Simulation summary

Crystal	Case	Method	Remark	Result
W substitution for Co at the Σ11 (113)[1-10] symmetric tilt GB in fluorite CoSi2	one solute per 0.94 nm² of boundary area	RPBE	not checked against measurements; the fracture surfaces are metastable	solute-induced change in the work of separation per solute atom in the Rice-Wang model, solute staying where cleavage leaves it (negative = embrittling) 0.70 eV
Ru at the Σ5 (001) twist grain boundary in fcc Cu	one solute atom per 0.64 nm²	DFT-r2SCAN	only its sign was checked against measurements	solute-induced change in the work of separation per solute atom in the Rice-Wang model, solute staying where cleavage leaves it (negative = embrittling) 0.67 eV; areal change in separation energy caused by the solute, with no solute rearrangement to other sites on the fracture surface 0.17 J/m2
C substituting for Si at the coincidence interface of Si-terminated NiSi2(111) with Ti-terminated TiN(111)	area per solute 0.88 nm², supercell with 7:12 surface cells, rotation angle 10.9°, in-plane strains in TiN of -2.8% and -2.8%	DFT-r2SCAN	this method missed its lab check; an idealized interface, with no sites tried inside the TiN; the conductor would break within itself first	Rice-Wang strengthening energy per solute atom (positive = strengthening, negative = embrittling), solute remaining on the TiN surface -0.58 eV; ΔW_sep/A, solute on the TiN fracture surface -0.11 J/m2
Ti substituting for Ni at the (110) twin boundary in MnP-type NiSi	one solute atom per 0.68 nm²	DFT-r2SCAN	not checked against measurements; the fracture surfaces are metastable	solute-induced change in the work of separation per solute atom in the Rice-Wang model, solute staying where cleavage leaves it (negative = embrittling) -0.12 eV; areal change in separation energy caused by the solute, with no solute rearrangement to other sites on the fracture surface -0.03 J/m2; free-surface segregation energy ΔE_seg^FS in NiSi, relative to the solute on a substitutional bulk site, with the solute where cleavage leaves it (negative = segregation favored) -0.83 eV
Mo substituting for Rh at the Σ3 (112)[1-10] symmetric tilt grain boundary in RhAl with the CsCl structure	one solute per 0.87 nm² of boundary area	RPBE	not checked against measurements	solute-induced change in the work of separation per solute atom in the Rice-Wang model, lowest-energy site on either fracture surface (negative = embrittling) 0.85 eV
C at the coincidence interface of Cu(111) with Ti(0001)	one solute atom per 0.66 nm², matched at 4:3 surface cells, rotated by 30°, Ti strained by -0.6% and -0.6%	RPBE	the same calculation in r2SCAN missed its lab check; an idealized interface, with no sites tried inside the Ti; a lower, rearranged form isn't counted; the conductor would break within itself first	Rice-Wang embrittlement energy per solute atom, signed negative for embrittlers and positive for cohesion enhancers, solute ending up on the Cu fracture surface 1.94 eV
interstitial O at the Σ3 (111)[1-10] symmetric tilt grain boundary in fluorite NiSi2	one solute per 0.88 nm² of boundary area	RPBE	not checked against measurements	solute-induced change in the work of separation per solute atom in the Rice-Wang model, lowest-energy site on either fracture surface (negative = embrittling) 0.14 eV
aluminum at the Σ5 (310)[001] symmetric tilt grain boundary in fcc rhodium	one solute per 0.91 nm² of boundary area	DFT-r2SCAN	only its sign was checked against measurements	solute-induced change in the work of separation per solute atom in the Rice-Wang model, lowest-energy site on either fracture surface (negative = embrittling) -0.24 eV; work of separation with solute minus that without, per area (solute at the most stable site of either fracture surface) -0.04 J/m2
interstitial H at the coincidence interface of Pnma NiSi(010) with Ta-terminated WC-type TaN(0001)	one solute atom per 1.42 nm², matched at 5:19 surface cells, rotated by 7.4°, TaN strained by 3.5% and -3%	RPBE	the same calculation in r2SCAN missed its lab check; an idealized interface, with no sites tried inside the TaN; the conductor would break within itself first	Rice-Wang strengthening energy per solute atom (positive = strengthening, negative = embrittling), solute remaining on the NiSi surface -0.13 eV
S_Sc substitutional defect at the Al3Sc(111)/Ti(0001) coincidence-lattice interface	area per solute 0.87 nm², surface cell ratio 1:4, relative rotation 0°, residual Ti strain -1.6% / -1.6%	DFT-PBEsol	the same calculation in r2SCAN missed its lab check; an idealized interface, with no sites tried inside the Ti; the conductor would break within itself first	Rice-Wang strengthening energy per solute atom (positive = strengthening, negative = embrittling), solute remaining on the Al3Sc surface 0.81 eV
substitutional Cl on Mo sites at the MoSi2(110)/TaN(0001) interface (tetragonal MoSi2, Ta-terminated WC-type TaN)	area per solute 0.71 nm², supercell with 4:9 surface cells, rotation angle 0.1°, in-plane strains in TaN of 2.8% and 2.5%	DFT-r2SCAN	this method missed its lab check; an idealized interface, with no sites tried inside the TaN; the host has moments that may be an artifact; the conductor would break within itself first	Rice-Wang strengthening energy per solute atom (positive = strengthening, negative = embrittling), solute remaining on the MoSi2 surface -3.55 eV; ΔW_sep/A, solute on the MoSi2 fracture surface -0.80 J/m2
Ti substituting for Ir at the Σ3 (111)[1-10] symmetric tilt grain boundary in IrAl with the CsCl structure	one solute per 0.62 nm² of boundary area	DFT-PBEsol	not checked against measurements; the fracture surfaces are metastable	solute-induced change in the work of separation per solute atom in the Rice-Wang model, lowest-energy site on either fracture surface (negative = embrittling) -1.33 eV